First-principles data

AlH2_ads on ruthenium (0001); rev-vdW-DF2; smallest bond length between Al of the adsorbate and Ru of the surface 2.51 Å; smallest bond length between H of the adsorbate and Ru of the surface 1.68 Å; longest Al–H bond in the adsorbed species 1.93 Å